DFT results

Calculations on CdMoN2 in P63mc with SCAN yield a DOS near EF (about ±0.2 eV) of 0.144 states/eV per atom. Calculations on tetragonal V5MnFe4 in P4/mmm with PBEsol+SOC yield a DOS near EF (about ±0.2 eV) of 1.187 states/eV per atom, a maximum local spin moment of 0.934 μB and a maximum absolute site-resolved orbital moment m_orb of 0.014 μB. Calculations on Ag7Cu in R-3m (-3% biaxial strain in the (0001) plane, other dimensions held) with N12 yield a DOS near EF (about ±0.2 eV) of 0.255 states/eV per atom. With DFT-r2SCAN, we obtain for tetragonal BaCaBi in P4/nmm (at the lattice parameters of BaCaSb) a DOS near EF (about ±0.2 eV) of 1.560 states/eV per atom, an elastic stiffness coefficient c11 of 52.04 GPa, an elastic stiffness coefficient c12 of 23.00 GPa, an elastic stiffness coefficient c13 of 21.43 GPa, an elastic stiffness coefficient c33 of 63.69 GPa and an elastic stiffness coefficient c44 of -0.59 GPa. Calculations on tetragonal CaAuGa6 in P4/mmm ((001)-plane biaxial strain: +3%, cell clamped out of plane) with DFT-r2SCAN (remark: doubtful: the k-mesh, or the interpolation on it, may be too coarse) yield a DOS near EF (about ±0.2 eV) of 0.299 states/eV per atom. With DFT-r2SCAN, we obtain for orthorhombic Ti3Ga in Cmcm (at the lattice parameters of Ti3Pb) (remark: doubtful: the average over energy may be far from the value at the Fermi level itself, and can even change the other way) a DOS near EF (about ±0.2 eV) of 0.927 states/eV per atom. With r²SCAN+rVV10+SOC, we obtain for tetragonal Ni3Ga in I4/mmm (+1.5% [110] uniaxial strain) (remark: doubtful: the average over energy may be far from the value at the Fermi level itself, and can even change the other way) a DOS near EF (about ±0.2 eV) of 1.247 states/eV per atom. With DFT-PBEsol, we obtain for tetragonal Eu2STe in P4/mmm a DOS near EF (about ±0.2 eV) of 2.108 states/eV per atom, a ⟨vF⟩ of 0.581 10⁵ m/s, a near-EF spin polarization of 94.66 % and a maximum local spin moment of 6.582 μB. With DFT-r2SCAN, we obtain for orthorhombic Mn2SeTe in Pmmn (biaxially strained by +1% in the (001) plane) (remark: not the ground state) a DOS near EF (about ±0.2 eV) of 0.124 states/eV per atom, a near-EF spin polarization of 47.06 %, a maximum local spin moment of 4.515 μB, a strain energy of 1.502 meV atom⁻¹ and a ⟨σ∥⟩ (tension positive) of 1.106 GPa. With DFT-PBEsol, we obtain for tetragonal Zr4VC4 in I4/m a DOS near EF (about ±0.2 eV) of 0.479 states/eV per atom, a near-EF spin polarization of 10.78 %, a GH of 134.7 GPa, a VRH Young's modulus of 328.7 GPa, an elastic stiffness coefficient c11 of 379.4 GPa and an elastic stiffness coefficient c12 of 102.6 GPa. Calculations on rhombohedral VSiO2 in R-3m with DFT-PBEsol yield a DOS near EF (about ±0.2 eV) of 0.632 states/eV per atom and a ⟨vF⟩ of 3.660 10⁵ m/s. Calculations on Sn2NbSe5S in Cm with DFT (LDA) yield a DOS near EF (about ±0.2 eV) of 0.228 states/eV per atom.